First-principles data

Q: What does transition-state theory on rev-vdW-DF2//r²SCAN+rVV10 give for the reaction GeCl4(g) → GeCl3* + Cl* (dissociative adsorption) at the two atoms of the upper terrace's last dimer (bare Si and bare Si) on stepped silicon (001)-(2×1) surface, rebonded SB edge structure, all other surface sites capped by H (slab model with a 4.73 nm² lateral cell) (remark: r2SCAN+rVV10 missed its lab check on barriers)?
A: The log10(k/s⁻¹) from the adsorbed state at 800 °C is 11.6 and the log10(k/s⁻¹) from the adsorbed state at 1000 °C is 11.7.

Q: What does transition-state theory on HSE06-D3(BJ)//r²SCAN+rVV10 give for the reaction O-H* + SiH3(NiPr2) → O-SiH3* + HNiPr2 (first ligand exchange) on dried amorphous SiO2, with strained, exposed Si and 1.4 free OH per nm² (simulation box cross-sectional area: 1.45 nm2) (remark: r2SCAN+rVV10 missed its lab check on barriers; a more strongly bound state lies off this path; may bind too strongly, as part of the slab is held; one patch of a glass that a learned potential made; the gas binds more strongly elsewhere, from where a barrier would be higher)?
A: The log10(k/s⁻¹) from the adsorbed state at 100 °C is 8.0, the log10(k/s⁻¹) from the adsorbed state at 200 °C is 8.8, the log10(k/s⁻¹) from the adsorbed state at 300 °C is 9.4 and the log10(k/s⁻¹) from the adsorbed state at 400 °C is 9.8.

Q: What does transition-state theory on r²SCAN+rVV10 give for the etch step (*Ge)(*Si)Ge(OH)2 + H2O(g) + H2O(g) → (*Ge)Ge(OH)3 + *SiH + H2O(g) (H2O breaking the Ge-Si back bond, with a second H2O as the proton's relay; once the site has reacted with 1 H2O) on H/Si₀.₅Ge₀.₅(100)-(2×1) at a coverage of one H on each dimer atom (at the Ge (initially O 1.79/1.80 Å, Si 2.40 Å, Ge 2.44 Å) where the 2.40 Å bond breaks, 1.22 nm² cell area) (remark: this method missed its lab check on barriers; a lower path may exist; one random arrangement of the alloy)?
A: The log10(k/s⁻¹) for barrier crossing from the adsorbed state at 25 °C is -23.0, the log10(k/s⁻¹) for barrier crossing from the adsorbed state at 250 °C is -8.3 and the log10(k/s⁻¹) for barrier crossing from the adsorbed state at 600 °C is -0.5.

Q: What does transition-state theory on HSE06-D3(BJ)//r²SCAN+rVV10 give for the ligand transfer F* + AlCl2(CH3) → Cl* + AlFCl(CH3), which hands Cl to a top Hf atom (originally bonded to 6 F) on HfF₄(100) slab (periodic surface cell, 1.52 nm² in area) (remark: r2SCAN+rVV10 missed its lab check on barriers; the products lie above the transition state)?
A: The log10 of the rate constant of crossing the barrier in s⁻¹ from the start of the path, 150 °C is 11.0, the log10 of the rate constant of crossing the barrier in s⁻¹ from the start of the path, 250 °C is 11.2 and the log10 of the rate constant of crossing the barrier in s⁻¹ from the start of the path, 350 °C is 11.4.